Computed values

CsTl2IF2 (P2_1/m) by r²SCAN+rVV10 → E above hull 16 meV atom⁻¹, E_coh 3.30 eV atom⁻¹, crystal density 6.48 g/cc, formation energy per atom including spin-orbit coupling -1.788 eV atom⁻¹
MgRuSi (I4mm) by r2SCAN → Ru 4d partial density of states at the Fermi level per eV per Ru atom 0.14, Si 3p partial density of states at the Fermi level per eV per Si atom 0.064
C16H14OS (Pc) by r²SCAN+rVV10 → absolute value of the nuclear quadrupole coupling constant of sulfur 29.4 MHz, position of the highest-frequency peak in the sulfur NQR spectrum 16.2 MHz
AgICl2 (C2/m) by r²SCAN+rVV10 → mean Bader basin volume V_Bader of Ag 19.4 Å³, mean Bader basin volume V_Bader of I 37.9 Å³, mean Bader basin volume V_Bader of Cl 25.6 Å³
La4SiTe2Se (P2/m) by r²SCAN+rVV10 → per-atom electron population of the occupied Te(5s) states 1.6, tellurium 5s band centre (filled states only, Fermi level at zero) -11.87 eV, per-atom electron population of the occupied Te(5p) states 4.4, tellurium 5p band centre (filled states only, Fermi level at zero) -3.57 eV, per-atom electron population of the occupied Se(4p) states 4.5, selenium 4p band centre (filled states only, Fermi level at zero) -4.25 eV
AgPuH2Cl8 (P-1) by HSE06 → computed bandgap energy 1.4 eV
RbAuPSe2S (C2/m) by HSE06 → computed bandgap energy 1.9 eV
ZrTaAs (zirconium tantalum arsenide) (I4/mmm) by r2SCAN → CIE L* 79, CIELAB red-green coordinate a* -5, CIELAB b* (+ yellow, − blue) 4, C*_ab 6
KFeCrF6 (potassium iron chromium fluoride) (C2/c) by r²SCAN+U → energy offset ΔE to the next same-spin valence band 0.00 eV, splitting between the highest spin-up and highest spin-down valence states 1.45 eV
Hf5Zr5Sb6 (hafnium zirconium antimonide) (Amm2) by r2SCAN → smallest hafnium–hafnium separation d_min 2.86 Å, NN Hf–Sb separation 2.87 Å, NN Zr–Sb separation 2.88 Å
SrPtZn2Ge (strontium platinum zinc germanide) (Imm2) by r2SCAN → Sr 4d partial density of states at the Fermi level per eV per Sr atom 0.66, Pt 5d partial density of states at the Fermi level per eV per Pt atom 0.37, Zn 3d partial density of states at the Fermi level per eV per Zn atom 0.013, Ge 4s partial density of states at the Fermi level per eV per Ge atom 0.047, Ge 4p partial density of states at the Fermi level per eV per Ge atom 0.62
Ag-Zn-Ga compound Ag2Zn4Ga5 (C2/m) by r2SCAN → imaginary part of the dielectric constant due to interband transitions at 0.5 eV 221, imaginary part of the dielectric constant due to interband transitions at 0.75 eV 113, imaginary part of the dielectric constant due to interband transitions at 1 eV 77, imaginary part of the dielectric constant due to interband transitions at 1.25 eV 56, imaginary part of the dielectric constant due to interband transitions at 1.5 eV 46, imaginary part of the dielectric constant due to interband transitions at 2 eV 30
LaCuPI (R-3m) by r²SCAN+rVV10 shifted to the HSE06 gap → long-wavelength limit of the optical refractive index n_∞ 3.01, high-frequency dielectric constant 9.05, RI at 589 nm 3.89, birefringence in the long-wavelength limit 0.053, birefringence Δn at 589 nm 0.197, direct absorption edge (α = 1 μm⁻¹) 1.80 eV
Sr5(PO4)3Cl (P63/m) by r2SCAN → NN P–O separation 1.54 Å, NN Sr–O separation 2.44 Å, NN Sr–Cl separation 3.09 Å
BaV13O18 (P1) by r²SCAN+U → band-gap shift per unit pressure 2.1 meV/GPa, computed band gap volume deformation potential -0.33 eV, computed slope of the minimum direct gap vs. ln(V/V_0) -0.35 eV, log-log slope of magnetic moment versus volume 0.36, bulk modulus B 155 GPa
Sc-Zn-Ga compound Sc5Zn2Ga5 (Immm) by r2SCAN → avg. Bader charge (Sc) 1.45 e, avg. Bader charge (Zn) -0.57 e, avg. Bader charge (Ga) -1.22 e
Y2Ag3Al5 (Ibam) by r2SCAN → ω_p 4.01 eV, v_F,rms 5.94 ×10⁵ m/s, product of electrical resistivity ρ and carrier mean free path λ 19.5 ×10⁻¹⁶ Ω m², plasma frequency along the direction where it is lowest 3.79 eV, maximum Drude plasma frequency 4.34 eV, ρ × λ (best axis) 17.6 ×10⁻¹⁶ Ω m²
La2BiO5 (P21/c) by r2SCAN → formation enthalpy -2.7 eV atom⁻¹
La-Ru-Ir compound La4RuIr (Cmmm) by r2SCAN → volume-normalized absorption cross section of a small nanosphere in water (400–700 nm) 17 μm²/μm³, volume-normalized absorption cross section of a small nanosphere in water (700–1350 nm) 4.0 μm²/μm³
SrCuMg30O32 (strontium copper magnesium oxide) (P4/mmm) by r²SCAN+U → avg. Bader charge (Sr) 1.46 e, avg. Bader charge (Cu) 1.16 e, avg. Bader charge (Mg) 1.74 e, avg. Bader charge (O) -1.72 e
Au4AlGe (gold aluminum germanide) (C2/c) by r2SCAN → avg. Bader charge (Au) -0.60 e, avg. Bader charge (Al) 1.91 e, avg. Bader charge (Ge) 0.51 e
Ta-Mo compound Ta3Mo (Immm) by r2SCAN (remark: metallic, and in good metals electrons carry most of the heat) → electronic thermal conductivity from the Wiedemann–Franz law at room temperature 54 W/(m K), ratio of bulk modulus to shear modulus 3.00, speed of longitudinal sound waves 4.54 km/s, transverse elastic wave velocity v_t 2.18 km/s, average speed of sound 2.45 km/s, characteristic Debye temperature Θ 282 K, κ_min 0.74 W/(m K)
Ba5Sb2OS (P4/mmm) by HSE06 → computed minimum vertical gap between the valence and conduction bands 1.15 eV, computed band-gap energy (incl. SOC) 0.94 eV, computed smallest same-k valence-to-conduction gap with SOC 0.94 eV
EuAuSb (europium gold antimonide) (P6_3/mmc) by r²SCAN+rVV10 → Eu 5d partial density of states at the Fermi level per eV per Eu atom 0.18, Eu 4f partial density of states at the Fermi level per eV per Eu atom 0.10, Au 5d partial density of states at the Fermi level per eV per Au atom 0.026, Sb 5s partial density of states at the Fermi level per eV per Sb atom 0.008, Sb 5p partial density of states at the Fermi level per eV per Sb atom 0.058